Simulation summary

compound  space group  theory  heat of formation [eV atom⁻¹]
Na3Au2Sn  Fmm2  r²SCAN  -0.34
Fe2Ni  Cmcm, no. 63  r²SCAN  -0.04